* tetragonal Zn4RuLa2 [P4/nmm], (100) face, 10.6 Å film: r²SCAN mean distance to the nearest neighbour 2.640 Å, distance between the film's outermost nuclei 9.669 Å, shortest distance between two atoms 2.486 Å
* rhombohedral CuAgCo2 [R3m], (11-20) face, 5.2 Å film: HSE12s net moment 1.09 μB per atom